{"formula": "YFeSi", "sg": "P4/nmm", "xc": "DFT (r2SCAN)", "Y-projected ⟨ωph⟩ [cm⁻¹]": 145, "Fe-projected ⟨ωph⟩ [cm⁻¹]": 180, "Si-projected ⟨ωph⟩ [cm⁻¹]": 281}
{"formula": "marcasite FeS2", "sg": "Pnnm", "case": "holes", "xc": "HSE06 + spin-orbit coupling", "maximum S²σ/τ at 300 K [×10¹⁰ W/(m K² s)]": 6.5, "maximum S²σ/τ at 600 K [×10¹⁰ W/(m K² s)]": 17, "maximum S²σ/τ at 900 K [×10¹⁰ W/(m K² s)]": 37}
{"formula": "Rb2S2", "sg": "Immm", "xc": "r2SCAN+rVV10", "upper limit of the phonon spectrum [cm⁻¹]": 482, "mean vibrational frequency [cm⁻¹]": 131, "Debye temperature from the first moment of the phonon density of states [K]": 251, "largest gap in the vibrational density of states (VDOS) [cm⁻¹]": 296, "phonon zero-point energy EZP [meV per atom]": 24.3, "isochoric specific heat capacity (298 K) [J/g·K]": 0.404}
{"formula": "Ba₅Al₃F₁₉", "sg": "I4/m", "xc": "hybrid DFT (HSE06)", "electronic contribution to the dielectric constant": 2.19, "refractive index (RI)": 1.48, "linear birefringence": 0.005, "reflectance R (hν < Eg)": 0.037, "electronic dipole polarizability [Å³ per formula unit]": 26.9}
{"formula": "RhSeF", "sg": "P3m1", "xc": "r2SCAN+rVV10", "energy above the convex hull [meV per atom]": 0.0, "cohesive energy [eV per atom]": 4.27, "crystal density [g cm⁻³]": 6.92}
{"formula": "MgIn₂Se₄", "sg": "R-3m", "xc": "r2SCAN+rVV10", "remark": "without LO-TO splitting", "highest optical phonon frequency at Γ [cm⁻¹]": 273}
{"formula": "defect chalcopyrite CdGa₂Te₄", "xc": "r2SCAN and r2SCAN+rVV10", "remark": "signs depend on the cell's orientation", "electronic EO coefficient r41^el [pm/V]": -4.87, "electronic EO coefficient r63^el [pm/V]": -4.96, "electronic EO coefficient r51^el [pm/V]": 1.17, "electronic EO coefficient r13^el [pm/V]": 1.20}
{"formula": "SrVHO₂", "sg": "P4/mmm", "xc": "DFT (r2SCAN)", "remark": "without LO-TO splitting", "highest optical phonon frequency at Γ [cm⁻¹]": 1426}
{"formula": "TiSnO₃", "sg": "P2₁/m", "case": "holes", "xc": "r2SCAN + spin-orbit coupling", "maximum S²σ/τ at 300 K [×10¹⁰ W/(m K² s)]": 8.2, "maximum S²σ/τ at 600 K [×10¹⁰ W/(m K² s)]": 19, "maximum S²σ/τ at 900 K [×10¹⁰ W/(m K² s)]": 30}
{"formula": "Na₂BaCoV₂O₈", "sg": "P-3", "xc": "r2SCAN+U", "upper limit of the phonon spectrum [cm⁻¹]": 950, "frequency of the highest longitudinal optical (LO) mode at the Γ point [cm⁻¹]": 943, "mean vibrational frequency [cm⁻¹]": 342, "Debye temperature from the first moment of the phonon density of states [K]": 657, "largest gap in the vibrational density of states (VDOS) [cm⁻¹]": 349, "phonon zero-point energy EZP [meV per atom]": 63.7}
{"formula": "ZnMnTeSe", "sg": "R3m", "case": "at 300 K", "xc": "r2SCAN+rVV10", "a-axis phonon thermal conductivity κph [W/mK]": 12, "lattice thermal conductivity along [010] [W/mK]": 12, "κL along c [W/mK]": 9.1}
{"formula": "α-NaAlO2", "sg": "R-3m", "xc": "DFT (r2SCAN)", "root-mean-square displacement of Na along one axis at 298 K [Å]": 0.081, "root-mean-square displacement of Al along one axis at 298 K [Å]": 0.057, "root-mean-square displacement of O along one axis at 298 K [Å]": 0.062}